[CCSD(T)//ωB97X-D3(BJ)] gas-phase oxidative addition RhCp(CO) + GeH4 → RhH(GeH3)Cp(CO) (remark: the same calculation in ωB97M-V missed its lab check on transition metals' reaction enthalpies): heat of reaction ΔH at 298 K = -217.0 kJ/mol
[ωB97M-V//ωB97X-D3(BJ)] gas-phase oxidative-addition pathway from RhCl(CO)₂ + Cl₂ to RhCl₃(CO)₂ (remark: this method missed its lab check on transition metals' reaction enthalpies): heat of reaction ΔH at 298 K = -142.7 kJ/mol, ΔG_rxn (100 °C, 1 bar) = -85.7 kJ/mol, ΔG_rxn (200 °C, 1 bar) = -70.0 kJ/mol, ΔG_rxn (300 °C, 1 bar) = -54.5 kJ/mol, ΔG_rxn (400 °C, 1 bar) = -39.1 kJ/mol
[ωB97M-V//ωB97X-D3(BJ)] exchange reaction TaH₃Br₂(g) + BH₃(g) → TaH₄Br(g) + BH₂Br(g) (remark: not checked against measurements): heat of reaction ΔH at 298 K = 110.7 kJ/mol, ΔG_rxn (100 °C, 1 bar) = 103.6 kJ/mol, ΔG_rxn (200 °C, 1 bar) = 101.4 kJ/mol, ΔG_rxn (300 °C, 1 bar) = 99.0 kJ/mol, ΔG_rxn (400 °C, 1 bar) = 96.6 kJ/mol
[ωB97M-V//ωB97X-D3(BJ)] the gas-phase ligand exchange MoOF4 + BCl3 → MoOClF3 + BCl2F (remark: not checked against measurements): heat of reaction ΔH at 298 K = -39.5 kJ/mol, ΔG_rxn (100 °C, 1 bar) = -47.0 kJ/mol, ΔG_rxn (200 °C, 1 bar) = -48.9 kJ/mol, ΔG_rxn (300 °C, 1 bar) = -50.8 kJ/mol, ΔG_rxn (400 °C, 1 bar) = -52.6 kJ/mol
[PW6B95-D3(BJ)//ωB97X-D3(BJ)] gas-phase reaction Hf(MeCp)2(CH3)2 + Si(NH2)4 → Hf(MeCp)(CH3)2(NH2) + Si(NH2)3(cyclo[C(CH3)CHCHCHCH]), second reactant: a molecular model of an amino group; surface modeled: silicon nitride (remark: not checked against measurements): heat of reaction ΔH at 298 K = 166.5 kJ/mol
[ωB97M-V//ωB97X-D3(BJ)] the gas-phase protolysis BBr3 + (CH3)2NNH2 → BBr2NHN(CH3)2 + HBr: heat of reaction ΔH at 298 K = -75.5 kJ/mol, ΔG_rxn (100 °C, 1 bar) = -66.8 kJ/mol, ΔG_rxn (200 °C, 1 bar) = -63.8 kJ/mol, ΔG_rxn (300 °C, 1 bar) = -60.8 kJ/mol, ΔG_rxn (400 °C, 1 bar) = -57.8 kJ/mol
[PBE0-D3(BJ)//ωB97X-D3(BJ)] the gas-phase protolysis SiHI2OH + H2O → SiI2(OH)2 + H2: heat of reaction ΔH at 298 K = -89.6 kJ/mol
[PW6B95-D3(BJ)//ωB97X-D3(BJ)] gas-phase abstraction Cu(P(CH3)3)(acac) + H → Cu(P(CH2)(CH3)2)(acac) + H2, acac: acetylacetonate (remark: the same calculation in ωB97M-V missed its lab check on transition metals' reaction enthalpies): heat of reaction ΔH at 298 K = -27.8 kJ/mol
[PBE0-D3(BJ)//ωB97X-D3(BJ)] gas-phase reaction Ru(CH₂CHCH₂)₂(COD) + Si₂H₆ → RuH(CH₂CHCH₂)(COD) + CH₂CHCH₂SiH₂SiH₃, cod: 1,5-cyclooctadiene (remark: not checked against measurements): heat of reaction ΔH at 298 K = 63.4 kJ/mol
[r2SCAN-D4//ωB97X-D3(BJ)] gas-phase protolytic ligand exchange between ZrF₄ and HN(CH₃)₂ forming Zr(N(CH₃)₂)F₃ and HF (remark: the same calculation in ωB97M-V missed its lab check on transition metals' reaction enthalpies): heat of reaction ΔH at 298 K = 103.1 kJ/mol
[PBE0-D3(BJ)//ωB97X-D3(BJ)] the gas-phase insertion RhCl(CO)2 + GeH2 → Rh(GeH2Cl)(CO)2 (remark: the same calculation in ωB97M-V missed its lab check on transition metals' reaction enthalpies; the bond is only partly broken in the product): heat of reaction ΔH at 298 K = -254.4 kJ/mol
[r2SCAN-D4//ωB97X-D3(BJ)] gas-phase ligand exchange MoHCp(CO)3 + Zn(C2H5)2 → Mo(C2H5)Cp(CO)3 + ZnH(C2H5) (remark: not checked against measurements): heat of reaction ΔH at 298 K = 52.6 kJ/mol
[PBE0-D3(BJ)//ωB97X-D3(BJ)] the gas-phase oxidative addition Rh(acac) + Cl2 → Rh(acac)Cl2, acac: acetylacetonate (remark: the same calculation in ωB97M-V missed its lab check on transition metals' reaction enthalpies; a ground state's spin is unsure): heat of reaction ΔH at 298 K = -328.3 kJ/mol
[r2SCAN-D4//ωB97X-D3(BJ)] gas-phase reaction Ni(CH₂CHCH₂)₂ + PH₃ → Ni(CH₂CHCH₂)(PH₂) + CH₃CHCH₂ (remark: the same calculation in ωB97M-V missed its lab check on transition metals' reaction enthalpies): heat of reaction ΔH at 298 K = 68.8 kJ/mol
[r2SCAN-D4//ωB97X-D3(BJ)] gas-phase reaction AlH(CH₃)₂ + HBr → Al(CH₃)₂Br + H₂: heat of reaction ΔH at 298 K = -166.2 kJ/mol
[PW6B95-D3(BJ)//ωB97X-D3(BJ)] gas-phase reaction of copper N,N'-dimethylacetamidinate, Cu(Me-amd), with CH₃ to form Cu(CH₃NC(CH₂)NCH₃) and CH₄, Me-amd: N,N'-dimethylacetamidinate (remark: the same calculation in ωB97M-V missed its lab check on transition metals' reaction enthalpies): heat of reaction ΔH at 298 K = -40.9 kJ/mol